DFT results

Q: What does r2SCAN+rVV10 give for the reaction O-SbCl2* + Sb(SiMe3)3 → O-SbCl(Sb(SiMe3)2)* + SiMe3Cl (ligand swap with a co-reactant; following O-H* + SbCl3 → O-SbCl2* + HCl; the grafted Sb is bonded to one O of the surface) on α-cristobalite SiO<sub>2</sub>(101) surface with a single-silanol density of 4.9 nm⁻² (1.63 nm² supercell)?
A: The TS distance between the two Sb atoms that become bonded is 2.84 Å, the d(Si–Cl) at the TS (bond formed) is 2.44 Å, the TS bond length of the Sb–Si bond that is cleaved is 3.04 Å, the TS bond length of the Sb–Cl bond that is cleaved is 2.97 Å and the ν<sub>i</sub>(TS), lower bound is 104 cm^-1.